{"formula": "α-molybdic anhydride", "case": "Mn_Mo defect, 25% Mn doping", "xc": "r2SCAN", "calculated E_LUMO − E_HOMO [eV]": 0.144}
{"formula": "SnGeTe2", "sg": "C2", "xc": "SG4", "calculated E_LUMO − E_HOMO [eV]": 0.032}
{"formula": "Sn2Ge5Si9", "sg": "P1", "case": "Ga substituting for Sn (next to 2 Ge and 2 Si), 1 in 4", "xc": "PBEsol", "calculated E_LUMO − E_HOMO [eV]": 0.000}
{"formula": "kagome-staircase nickel orthovanadate", "case": "Zr_V defect, site fraction 1/4", "xc": "LDA", "calculated E_LUMO − E_HOMO [eV]": 0.000}
{"formula": "L12 Pd3Sn", "case": "Pt_Pd defect, site fraction 1/24", "xc": "HSE06", "calculated E_LUMO − E_HOMO [eV]": 0.000}
{"formula": "triclinic Zr2Sn3S7Se3", "sg": "P1", "case": "Nb_Zr defect (next to 6 S), site fraction 1/4", "xc": "HSE06+D3(BJ)", "calculated E_LUMO − E_HOMO [eV]": 0.796, "total magnetic moment per cell [μB]": 1, "maximum atom-resolved spin moment [μB]": 0.524}
{"formula": "trigonal Bi4As2Se3", "sg": "P-3m1", "case": "Sn_As defect, site fraction 1/8", "xc": "rev-vdW-DF2", "calculated E_LUMO − E_HOMO [eV]": 0.000}
{"formula": "MgAl2O4", "sg": "Cmcm", "case": "P substituting for Mg, 25% P", "xc": "PBEsol", "calculated E_LUMO − E_HOMO [eV]": 0.826}
{"formula": "orthorhombic Cs4AgI3", "sg": "Cmmm", "case": "Zn_Ag defect, site fraction 1/4", "xc": "DD-RSH-CAM", "calculated E_LUMO − E_HOMO [eV]": 1.728, "total magnetic moment per cell [μB]": 1, "maximum atom-resolved spin moment [μB]": 0.082}
{"formula": "Hg2ZnSTe2", "sg": "I-4m2", "case": "Se substituting for S, 1 in 5", "xc": "LDA", "calculated E_LUMO − E_HOMO [eV]": 0.000}
{"formula": "triclinic In2NAs", "sg": "P1", "case": "neutral F_i defect, cell size N_atoms = 24", "xc": "r2SCAN", "calculated E_LUMO − E_HOMO [eV]": 0.000}
{"formula": "tetragonal CuHg2GaTe4", "sg": "I-42m", "xc": "MS0", "calculated E_LUMO − E_HOMO [eV]": 0.000}
{"formula": "Sn2Pt3SSe9", "sg": "P3m1", "case": "neutral Se vacancy (site 3 of 9), 45-atom cell", "xc": "r2SCAN+rVV10", "calculated E_LUMO − E_HOMO [eV]": 0.000}
{"formula": "Ge9Si7", "sg": "R3m", "case": "neutral Ge vacancy (site 5 of 9), 48-atom cell", "xc": "PBEsol", "calculated E_LUMO − E_HOMO [eV]": 0.000}
{"formula": "Na3InCl6", "sg": "R-3", "case": "Se substituting for Cl, 1 in 18", "xc": "DD-r2SCANH", "calculated E_LUMO − E_HOMO [eV]": 3.829, "total magnetic moment per cell [μB]": 1, "maximum atom-resolved spin moment [μB]": 0.555}
{"formula": "monoclinic PbCdSn2Se4", "sg": "P2/m", "case": "neutral V_Sn defect (site 2 of 2), cell size N_atoms = 32", "xc": "PBEsol", "calculated E_LUMO − E_HOMO [eV]": 0.000}